At the DFT (r2SCAN) level, a Zn atom (bonded to 5 O; 3.01 Å from the defect) at interstitial H (charge -1; as H on metal; nearest metals Zn at 1.8 Å, In at 2.0 Å, In at 2.4 Å, Ga at 2.7 Å and Ga at 2.7 Å) in non-crystalline InGaZnO$_4$ formed by cooling at 3 kelvin per picosecond (remark: not checked against measurements; a learned potential made the glass; usually not the lowest form at this charge; without the cell's charged background, about 0.2 eV higher per unit of positive charge; with the core hole its sign may differ) shows an initial-state Zn 1s binding-energy shift (relative to its element's mean in the defect-free film) of -0.14 eV and an initial-state Zn 1s binding-energy shift (relative to the same atom without the defect) of 0.02 eV.